First-principles data

[HSE06] N_O + H near the a-Al2O3/bixbyite-In2O3(001) interface, distance to interface 1: 2.5 Å, bixbyite In2O3 side (remark: one site in one model; the passivant doesn't stay bonded at the defect; its depth differs with its charge; not checked against measurements): binding energy (positive if bound) relative to interstitial H 7.3 Å into the bixbyite In2O3 (Fermi level at mid-gap of bixbyite In2O3) = -0.30 eV